First-principles data

bare Pt(111) slab, W atom (in Cl3W; bonded to 3 Cl, and to 3 Pt of the surface) of the adsorbed product of the step WCl4* → WCl3* + Cl* (earlier: WCl5 dissociates at its bond to Cl), coverage 0.94 per nm² by r2SCAN ΔSCF on r2SCAN+rVV10 geometries (remark: not checked against measurements; the program warned about the relaxation's electronic state; the product may have lower forms; less sure for a transition metal in a compound) -> shift in W 4f7/2 core ionisation energy (binding energy plus adsorbate-free surface work function) relative to tungsten attached to 6 F in WF6 gas -6.94 eV, initial-state W 4f7/2 binding energy shift (vs. W bound to 6 F in gaseous WF6, work function of the adsorbate-free surface added) -2.55 eV, final-state (FS) term of the W 4f7/2 CLS (ref. W bound to 6 F in WF6 gas, adsorbate-free surface WF added) -4.39 eV
clean Si-Co-Si trilayer-terminated CoSi2(111), W atom (in Cl5W; bonded to 5 Cl, and to Co and Si of the surface) of reacted WCl6 (split into Cl5W (on Co and Si) and Cl (on Si)), coverage 0.91 per nm² by r2SCAN ΔSCF on r2SCAN+rVV10 geometries (remark: not checked against measurements; other products may be lower; less sure for a transition metal in a compound) -> shift in W 4f7/2 core ionisation energy (binding energy plus adsorbate-free surface work function) relative to tungsten attached to 6 Cl in WCl6 gas -5.44 eV, initial-state W 4f7/2 binding energy shift (vs. W bound to 6 Cl in gaseous WCl6, work function of the adsorbate-free surface added) -2.14 eV, final-state (FS) term of the W 4f7/2 CLS (ref. W bound to 6 Cl in WCl6 gas, adsorbate-free surface WF added) -3.30 eV
hydroxylated wurtzite ZnO(10-10), with 3.0 terminal OH, 3.0 bridging OH and 3.0 H2O per nm², W atom (in F5W; bonded to 5 F, and to O of the surface) of the adsorbed product of the step O-H* + WF6 → O-WF5* + HF, coverage 0.75 per nm² by r2SCAN ΔSCF on r2SCAN+rVV10 geometries (remark: not checked against measurements; the product may have lower forms; less sure, as electrons probably drifted into a level that the hole pulls down; less sure for a transition metal in a compound) -> XPS chemical shift of W 4f7/2 vs. W bonded to 6 F in WF6(g) -3.73 eV, final-state relaxation contribution to the W 4f7/2 chemical shift from tungsten bonded to 6 fluorine atoms in the free WF6 molecule -1.64 eV